Calculated properties

Compound; Case; Functional; Remark; Result
the reaction CH3CHCHC* → CH2CHCHC* + H* on Al/Ni-terminated NiAl(110); -; RPBE//rev-vdW-DF2; -; E_TS − E_IS, with the adsorbed reactant as initial state 0.96 eV
CH₂CHCHNC* → CH₂CHCH* + CN* on Ni-terminated δ-Ni₂Si(100) (b < a < c); -; RPBE//rev-vdW-DF2; -; E_TS − E_IS, with the adsorbed reactant as initial state 1.11 eV
the reaction NH* → H* + N* on Ir(111); -; r2SCAN+rVV10//rev-vdW-DF2; the same calculation in rev-vdW-DF2 missed its lab check; E_TS − E_IS, with the adsorbed reactant as initial state 1.21 eV
reaction Ru(tmm)(CO)3* → Ru(CO)3* + tmm* on Al-terminated RuAl(100); tmm: trimethylenemethane; optB88-vdW//rev-vdW-DF2; "the same calculation in rev-vdW-DF2 missed its lab check; DFT didn't follow the whole path"; "E_TS − E_IS, with the adsorbed reactant as initial state 0.27 eV; energy of the activated complex relative to the reactant in the gas phase -1.43 eV"
*CH₃OH → *CH₂OH + *H over Rh(111); -; rev-vdW-DF2; this method missed its lab check; "E_TS − E_IS, with the adsorbed reactant as initial state 0.68 eV; energy of the activated complex relative to the reactant in the gas phase 0.02 eV"
H atom transfer from adsorbed SiH₂Cl to the Si-terminated (112) surface of tetragonal WSi₂, leaving SiHCl*; -; optB88-vdW//rev-vdW-DF2; the same calculation in rev-vdW-DF2 missed its lab check; E_TS − E_IS, with the adsorbed reactant as initial state 0.57 eV
*CH₂C(O)CHNCH → *CH₂C(O)CHNC + *H over Cu(111); -; rev-vdW-DF2; this method missed its lab check; E_TS − E_IS, with the adsorbed reactant as initial state 0.95 eV
the reaction COOH* → CO* + OH* on Ni/Si-terminated NiSi(111); -; rev-vdW-DF2; this method missed its lab check; E_TS − E_IS, with the adsorbed reactant as initial state 0.58 eV
reaction COOH* → CO* + OH* on Mo/Si-terminated tetragonal MoSi2(110); -; r2SCAN+rVV10//rev-vdW-DF2; the same calculation in rev-vdW-DF2 missed its lab check; E_TS − E_IS, with the adsorbed reactant as initial state 0.67 eV
reaction Ru(C2H5)Cp(CO)2* → Ru(cyclo[CCHCHCHCH])(C2H5)(CO)2* + H* on Ru(0001) precovered with 10.1 O per nm²; 1.59 nm² cell; RPBE//rev-vdW-DF2; the reactant is unbound in this method, so this means little; E_TS − E_IS, with the adsorbed reactant as initial state 0.11 eV
the reaction Al(CH3CH(CH2)CH3)2(hfac)* → Al(CH3CH(CH2)CH3)(hfac)* + CH3CH(CH2)CH3* on Al-terminated θ-CuAl2(001); hfac: hexafluoroacetylacetonate; RPBE//rev-vdW-DF2; further bonds break past the saddle; "E_TS − E_IS, with the adsorbed reactant as initial state 0.42 eV; energy of the activated complex relative to the reactant in the gas phase -0.01 eV"
*N₂O → *N₂ + *O over Ni(111); -; RPBE//rev-vdW-DF2; the reactant is unbound in this method, so this means little; E_TS − E_IS, with the adsorbed reactant as initial state 0.12 eV
the reaction CHCN* → CH* + CN* on W(110); -; RPBE//rev-vdW-DF2; -; E_TS − E_IS, with the adsorbed reactant as initial state 0.35 eV
the reaction CH3C(CH2)CH3* → CH3C(CH2)CH2* + H* on Mo(110); -; rev-vdW-DF2; this method missed its lab check; "E_TS − E_IS, with the adsorbed reactant as initial state 0.41 eV; energy of the activated complex relative to the reactant in the gas phase -1.19 eV"
HCHO_ad → HCO_ad + H_ad on Al-terminated γ-TiAl (110); -; RPBE//rev-vdW-DF2; -; "E_TS − E_IS, with the adsorbed reactant as initial state 0.91 eV; energy of the activated complex relative to the reactant in the gas phase -0.33 eV"
cleavage of adsorbed cyclo[CH(SiCl₂)CHCHCHCH] into adsorbed cyclopentadienyl and adsorbed SiCl₂ on the mixed Co/Si-terminated CoSi₂(110) surface; -; optB88-vdW//rev-vdW-DF2; "the same calculation in rev-vdW-DF2 missed its lab check; the saddle has no imaginary mode on a rigid slab"; E_TS − E_IS, with the adsorbed reactant as initial state 0.80 eV